crystal, symmetry, case, measured, method, calculated lowest direct band-gap energy E_dir [eV]
Mg5HgSTe2Se3, Cm, ε_biax = +1.2% in the (100) plane, -, DFT (PBEsol), 1.309
zinc-blende Si0.5Sn0.5, -, -, -, revTPSS, 0.785
Sc2LuAlO6, R3, -, -, DFT (PBE), 4.541
LaLuTa2O8, C2, -, -, DFT (PBEsol), 4.011
1T-SnSe2, P-3m1, -1.5% uniaxial strain along [1-100], "unstrained SnSe2 (CdI2 type, P-3m1): smallest direct gap 1.97 eV (single crystal, 77 K, allowed direct transitions, optical absorption edge)", GW (G0W0@PBEsol), 1.427
ordered Ba0.5Ca0.5HfO3, Amm2, with the lattice vectors of BaSrHf2O6, -, rSCAN, 4.581
CdS, P63mc, -, "CdS (cubic, F-43m): band gap 2.5 eV (298 K)", PBE0@PBE, 2.827
3C-SiC, F-43m, -, "smallest direct gap 6.0 eV (3C, 298 K)", r2SCAN+SOC, 5.052